According to transition-state theory on optB88-vdW//r²SCAN+rVV10, the reaction [C4H9S]* + Ru(EtCp)2 → EtCp* + [C4H9S]Ru(EtCp) (Ru(EtCp)2 = bis(ethylcyclopentadienyl)ruthenium) at a full inhibitor layer of butanethiol (bound by BuSH → C4H9S* + ½ H2; 5.9 per nm²), less one molecule per cell, on bare Cu(100) (1.01 nm² cell, gas at 10 Pa) (remark: not checked against measurements; a higher saddle may lie on the way; an inhibitor lifts off the surface, over an unknown barrier; crowded by its periodic images; from a constrained structure, not a true saddle; includes a rearrangement of the surface; the reference layer relaxed to a lower form; the top may be a constrained point on the way into the layer; with estimated vibrations) has a log10 of the surface reaction rate constant relative to the adsorbed state, k in s⁻¹, T = 250 °C of -16.1.
According to transition-state theory on ωB97M-V//r²SCAN+rVV10, the reaction O-[C3H9Si]* + ZrCl4 → O-ZrCl3* + [C3H9Si]Cl at a full inhibitor layer of (dimethylamino)trimethylsilane (bound by SiMe3(NMe2) + H* → SiC3H9* + C2H7N; 2.5 per nm²), less one molecule per cell, on amorphous HfO2 with 6.7 OH per nm² (1.19 nm² cell, gas at 10 Pa) (remark: not checked against measurements; one patch of a glass that a learned potential made; with estimated vibrations) has a log10 of the surface reaction rate constant relative to the adsorbed state, k in s⁻¹, T = 250 °C of -9.4.
At the transition-state theory on optB88-vdW//r²SCAN+rVV10 level, the reaction [C3H4F3S]* + Ru(EtCp)2 → EtCp* + [C3H4F3S]Ru(EtCp) (Ru(EtCp)2 = bis(ethylcyclopentadienyl)ruthenium) at a full inhibitor layer of CF3C2H4SH (bound by CF3C2H4SH → C3H4SF3* + ½ H2; 5.6 per nm²) on bare TiN(100) (1.78 nm² cell, gas at 10 Pa) (remark: not checked against measurements; from a constrained structure, not a true saddle; with estimated vibrations) shows a log10 of the surface reaction rate constant relative to the adsorbed state, k in s⁻¹, T = 250 °C of -107.1.
At the transition-state theory on optB88-vdW//r²SCAN+rVV10 level, the reaction HfCp(NMe2)3 → Hf(C5H5)(NMe2)2* + NMe2* (HfCp(NMe2)3 = (cyclopentadienyl)tris(dimethylamido)hafnium) at a full inhibitor layer of ethanethiol (bound by EtSH → C2H5S* + ½ H2; 6.1 per nm²) on W (110), bare (cell footprint 1.48 nm², gas pressure set to 10 Pa) (remark: not checked against measurements; from a constrained structure, not a true saddle; with estimated vibrations) shows a log10 of the surface reaction rate constant relative to the adsorbed state, k in s⁻¹, T = 250 °C of -47.5.
At the transition-state theory on optB88-vdW//r²SCAN+rVV10 level, the reaction MoO2Cl2 → MoO2Cl* + Cl* at a full inhibitor layer of butanethiol (bound by BuSH → C4H9S* + ½ H2; 5.0 per nm²) on Mo(110) + (2×1)-O(3-fold hollow) at θ = 1/2 (cell footprint 1.82 nm², gas pressure set to 10 Pa) (remark: not checked against measurements; from a constrained structure, not a true saddle; the inhibitors move aside, over an unknown barrier; the top may be a constrained point on the way into the layer; with estimated vibrations) shows a log10 of the surface reaction rate constant relative to the adsorbed state, k in s⁻¹, T = 400 °C of 3.2.
According to transition-state theory on optB88-vdW//r²SCAN+rVV10, the reaction Ru(EtCp)2 → Ru(EtCp)* + EtCp* (Ru(EtCp)2 = bis(ethylcyclopentadienyl)ruthenium) on disordered RuO2 layer on Ru(0001), with 3.8 OH per nm² (a model of ruthenium's native oxide) (1.57 nm² cell, gas at 10 Pa) (remark: r2SCAN+rVV10 missed its lab check on sticking probabilities; a lower path may exist; its electronic state is in doubt; one patch of a glass that a learned potential made; the saddle covers only part of the step; with estimated vibrations) has a log10 of the surface reaction rate constant relative to the adsorbed state, k in s⁻¹, T = 250 °C of -2.5.
According to transition-state theory on optB88-vdW//r²SCAN+rVV10, the reaction [C4H7O]* + HfCp2Me2 → Me* + [C4H7O]Hf(C5H5)2Me* (HfCp2Me2 = bis(cyclopentadienyl)dimethylhafnium) at a full inhibitor layer of butanal (bound by butanal → C4H7O* + ½ H2; 3.8 per nm²), less one molecule per cell, on Ru (0001), bare (cell footprint 1.57 nm², gas pressure set to 10 Pa) (remark: not checked against measurements; from a constrained structure, not a true saddle; with estimated vibrations) has a log10 of the surface reaction rate constant relative to the adsorbed state, k in s⁻¹, T = 250 °C of 10.9.
At the transition-state theory on rev-vdW-DF2//r²SCAN+rVV10 level, the reaction O-[C3H9Si]* + Ru(EtCp)(dmpd) → O-Ru(EtCp)* + [C3H9Si]dmpd (Ru(EtCp)(dmpd) = (2,4-dimethylpentadienyl)(ethylcyclopentadienyl)ruthenium) at a full inhibitor layer of (dimethylamino)trimethylsilane (bound by SiMe3(NMe2) + H* → SiC3H9* + C2H7N; 2.8 per nm²), less one molecule per cell, on a-SiO2 with a surface OH coverage of 4.1 per nm² (cell footprint 1.45 nm², gas pressure set to 10 Pa) (remark: not checked against measurements; a higher saddle may lie on the way; from a constrained structure, not a true saddle; one patch of a glass that a learned potential made; the slab has a lower form; with estimated vibrations) shows a log10 of the surface reaction rate constant relative to the adsorbed state, k in s⁻¹, T = 250 °C of -14.3.